HSE06@PBE predicts that the hafnium zirconium tin sulfide HfZrSnS6 (space group P3m1, No. 156) has a calculated lowest direct bandgap of 2.530 eV. r2SCANh predicts that cubic PbTiO3 (space group Pm-3m, No. 221) has a calculated lowest direct bandgap of 2.627 eV. HSE06@PBE predicts that PbSi5N8 (space group R-3m, No. 166) has a calculated lowest direct bandgap of 2.314 eV. PBEsol gives BaCaHf2O6 (space group Pmm2) (at 6 GPa) a calculated lowest direct bandgap of 3.778 eV. HSE06@PBE predicts that Ga5AlN6 (space group P3m1) (on the lattice of In5AlN6) has a calculated lowest direct bandgap of 1.338 eV. HSE06@PBE gives SnGe3Se4 (space group Pm) a calculated lowest direct bandgap of 1.306 eV. HSE06@PBE gives ordered Hf0.75Zr0.25O2 (space group P-4m2, No. 115) a calculated lowest direct bandgap of 6.481 eV. GW (G₀W₀@PBE) predicts that InGaAl2N4 (space group P-42m) has a calculated lowest direct bandgap of 2.663 eV. PBEsol+D3(BJ) predicts that GeC (space group P3m1, No. 156) ((0001) biaxial strain, ε = -1.5%) has a calculated lowest direct bandgap of 3.445 eV. PBE gives a 2D form of zinc chloride ZnCl2 a calculated lowest direct bandgap of 4.474 eV. mBJ gives ordered PbZr0.5Ti0.5O3 (space group Pmm2, No. 25) ((001) biaxial strain, ε = +3.6%) a calculated lowest direct bandgap of 2.945 eV. PBEsol predicts that ordered In0.5Al0.5Sb (space group Cm, No. 8) has a calculated lowest direct bandgap of 0.483 eV. PBE0@PBE gives the lead zinc selenide PbZnSe2 (space group P3m1, No. 156) (P = 2 GPa) a calculated lowest direct bandgap of 2.552 eV. HSE06@PBE predicts that CaGaGeH (space group P3m1, No. 156) (+2% (0001) biaxial strain, out-of-plane dimension fixed) has a calculated lowest direct bandgap of 0.925 eV. In the lab, KCl (Fm-3m) shows a band gap of 8.5 eV (NaCl structure, approximate value). GW (G₀W₀@PBEsol) predicts that rock-salt KCl has a calculated lowest direct bandgap of 8.097 eV. HSE06 gives SnGeSi6 (space group Pm) (+1.5% uniaxial strain along [010]) (remark: doubtful: the step to a band edge, which was taken from another method's bands, may not hold here) a calculated lowest direct bandgap of 0.917 eV. r2SCAN predicts that the Na-Mn-Bi compound NaMnBi (space group P4/nmm, No. 129) ((110) biaxial strain, ε = +0.75%) has a calculated lowest direct bandgap of 0.855 eV. HSE06@PBE gives the indium gallium aluminum arsenide InGaAlAs3 (space group Imm2, No. 44) a calculated lowest direct bandgap of 0.957 eV. PBE0 predicts that the tantalum niobium oxide TaNbO5 (space group Pm, No. 6) (uniaxial strain ∥ [100]: -2.25%, transverse dimensions constant) has a calculated lowest direct bandgap of 4.332 eV. PBEsol gives the aluminum fluoride AlF3 (space group R-3c, No. 167) (fixed FeF3 cell) (remark: doubtful: a control may not isolate what it is meant to, or may not be quite as described) a calculated lowest direct bandgap of 6.737 eV. LDA gives the zinc titanium tin oxide Zn2TiSnO6 (space group R3, No. 146) a calculated lowest direct bandgap of 2.665 eV. Measurements on unstrained TiO2 (anatase, I41/amd) find a smallest direct gap of 3.5 eV. GW (G₀W₀@PBE) predicts that the titanium oxide TiO2 (space group P4_2/nmc, No. 137) (fixed ZrO2 cell) has a calculated lowest direct bandgap of 3.159 eV. PBE gives ordered Mg0.75Zn0.25O (space group Pm-3m, No. 221) (+1.6% (001) biaxial strain, out-of-plane dimension fixed) a calculated lowest direct bandgap of 2.906 eV. revPBE+D3(BJ) predicts that SbSeS (space group C2/m, No. 12) (P = 1.5 GPa) has a calculated lowest direct bandgap of 0.703 eV.